DFT results

Task: estimate the r2SCAN+rVV10 result for the reaction Co(CO)3(NO) → Co(CO)3* + NO* on clean Ru(0001) (1.01 nm² cell) (remark: this method missed its lab check on barriers; the saddle may be that of another motion).
Answer: activation barrier relative to the adsorbed state 0.43 eV and E_TS relative to the separated reactants -3.73 eV

Q: What does optB88-vdW//r2SCAN+rVV10 give for the reaction [C2H6N]* + Ru(EtCp)(NC4H4) → EtCp* + [C2H6N]Ru(NC4H4) (Ru(EtCp)(NC4H4) = (ethylcyclopentadienyl)(pyrrolyl)ruthenium) at a full inhibitor layer of bis(dimethylamino)dimethylsilane (bound by SiMe2(NMe2)2 → SiC4H12N* + C2H6N*; 1.1 per nm²) on clean TiN (100) facet (1.78 nm² cell) (remark: not checked against measurements; from a constrained structure, not a true saddle; its electronic state is in doubt)?
A: The activation barrier relative to the adsorbed state is 3.86 eV.